Calculated properties

When Sc$_3$SbS$_6$ (C2/m, monoclinic) is calculated with r²SCAN, the modulus of rigidity is 38 GPa and the Young modulus is 93 GPa.

We ran r²SCAN on VMo2O6 (P42/mnm) and found that its B$_0$ is 265 GPa.

When TlSi$_3$As$_3$ (P6$_3$/m, hexagonal) is calculated with r²SCAN+rVV10, the net magnetic moment μ is 0.00 μ_B/atom.

When NaSc6N2 (P-3m1) is calculated with r²SCAN (remark: the magnetic order is undecided), the highest magnetic moment on any atom is 0.48 Bohr magnetons, the μ$_{0M}$ is 0.10 T, the Fermi-level spin polarization magnitude is 19 % and the energy of the lowest non-ferromagnetic order relative to the ferromagnetic state is -4 meV per magnetic atom.

We ran r²SCAN+rVV10 on Cd$_3$S$_3$HCl (P2$_1$/m, monoclinic) and found that its E$_{form}$ is -0.77 eV per atom.

When Cs2Mg5B4N8 (C2/c) is calculated with r²SCAN, the ρ$_{calc}$ is 2.85 g/cc, the ΔE vs. competing phases is 13 meV/atom and the cohesive energy is 4.83 eV per atom.

We ran r²SCAN+rVV10 on a (11-21)-oriented B$_4$AsP$_3$ surface (P3m1, trigonal) (remark: may be polar) and found that its E$_{surf}$ is 1.97 J/m^2.

We ran r²SCAN on a (011)-oriented NbTi$_5$N$_4$ surface (Pmmm, orthorhombic) and found that its vacuum work function is 3.40 eV.